Calculations on orthorhombic InGaAlSb3 (Imm2) with GGA-PBEsol yield a lowest optical-branch frequency at the BZ center (negative for an imaginary mode) of 41.68 1/cm.

With HSEsol, we obtain for cubic yttrium scandate (Pm-3m) a calculated lowest direct bandgap of 3.860 eV.

With GGA-PBEsol, we obtain for monoclinic potassium chromite (C2/m) ((100) biaxial strain, ε_∥ = +2%, ε_⊥ = 0) a maximum local spin moment of 2.618 μ_B, an elastic strain energy of 7.936 meV/atom and a half-trace of the in-plane stress tensor (compression negative) of 5.543 GPa.

Calculations on Sc2InN3 (P-3m1) with HSE yield a calculated electronic band gap of 2.16 eV.

With PBE+D4, we obtain for cubic Hg3Sb2 (Pn-3m) (remark: doubtful) a near-Fermi-level density of states (DOS, window half-width ≈ 0.2 eV) of 0.458 states/eV per atom.

With GGA-PBEsol, we obtain for Li4TaBiNb2O12 (R3) (+3% uniaxial strain along [0001]) an elastic strain energy of 5.936 meV/atom and a σ (uniaxial, tension positive) of 5.963 GPa.

Calculations on hexagonal ordered InSe0.5S0.5 (P-6m2) (under 0.5 GPa) with PBE0@PBE yield a calculated lowest direct bandgap of 1.745 eV.

With LAK, we obtain for Y2O2Se (P-3m1) (-2% uniaxial strain along [0001]) a CBM effective mass of 0.68 m_e.

With WC, we obtain for a 2D form of chromium diselenide a near-Fermi-level density of states (DOS, window half-width ≈ 0.2 eV) of 0.802 states/eV per atom, an electron spin polarization in an energy window around E_F of 85.89 % and a maximum local spin moment of 2.369 μ_B.

With SCAN, we obtain for orthorhombic Sn9Pb3O16 (C222) a calculated lowest direct bandgap of 0.509 eV.

Calculations on Ta3SbO10 (Pm) (+2.25% uniaxial strain along [010], other dimensions held) with HSE06@PBE yield a calculated electronic band gap of 2.31 eV.

Calculations on monoclinic ordered Hf0.5Ti0.5VO4 (P2) (ε_biax = +1.6% in the (001) plane) with MACE-MPA-0 (machine-learned potential) yield a cell volume per atom of 12.5 Å3/atom.